A Ge atom (bonded to 4 F, and to O of the surface) of intact adsorbed GeF4 on hydroxyl-terminated α-Al2O3(0001) at a bridging OH coverage of 15.3 nm⁻² (adsorbed at a surface density of 0.73 × 10¹⁴ per cm²) was studied in PBEsol ΔSCF on r2SCAN+rVV10 geometries (remark: not checked against measurements; a 3p hole stands in for the 3d one; less sure, as electrons probably drifted into a level that the hole pulls down), where its core-level Ge 3d5/2 binding-energy shift (relative to Ge bonded to 4 F in gaseous GeF4) equals -3.78 eV.
A Ge atom (in F3Ge; bonded to 3 F, and to O of the surface) of reacted GeF4 (split into F3GeHO (with OH from the slab, with no bond to the surface) and F (on Si)) on α-cristobalite SiO2(101) with 4.9 single silanols per nm² (coverage 0.61 per nm²) was studied in PBEsol ΔSCF on r2SCAN+rVV10 geometries (remark: not checked against measurements; a 3p hole stands in for the 3d one; other products may be lower), where its core-level Ge 3d5/2 binding-energy shift (relative to Ge bonded to 4 F in gaseous GeF4) equals -1.84 eV.
Within RPBE ΔSCF on r2SCAN+rVV10 geometries, a Ge atom (in Ge2H5; bonded to 3 H and Ge) of reacted Ge2H6 (split into Ge2H5 (on Cu) and H (on Cu)) on bare Cu(111) (coverage 1.14 per nm²) (remark: not checked against measurements; a 3p hole stands in for the 3d one; other products may be lower) is found to have a core-level Ge 3d5/2 binding-energy shift (relative to Ge bonded to 3 H and Ge in gaseous Ge2H6, after adding the adsorbate-free surface's work function) of -2.02 eV.